Crystal & Case & Theory & Remark & Initial-state shift in the 3d binding energy of one arsenic atom caused by the defect centered 0.0 Å away [eV] & Defect-induced Ga 2p XPS binding energy shift in the initial-state approximation, averaged over 2 atoms located 2.4 Å from the center of the defect [eV] & Initial-state shift in the 2p binding energy of one aluminum atom caused by the defect centered 2.7 Å away [eV] & Change in O 1s binding energy on introducing the defect (initial-state model, single atom, lower in value of 2 kinds of site 3.0 Å from the defect centre) [eV] & Defect-induced O 1s BE shift without final-state effects (one atom 3.0 Å from the defect center, higher signed value of the 2 site types there) [eV] & Initial-state shift in the 2p binding energy of one aluminum atom caused by the defect centered 3.1 Å away [eV] \\
\hline
Al2O3 on As-terminated GaAs(001) & As dangling bond (backed by two Ga and one Al) (charge -1; 0.7 Å into the GaAs from the interface; nearest its centre are As at 0.0 Å, Ga at 2.4 Å and Ga at 2.4 Å) in a stack & PBEsol on HSE06 geometries & atoms' shifts narrowly missed their lab check; one small model of the interface & -0.69 & -0.32 & -0.31 & -0.34 & -0.16 & -0.24 \\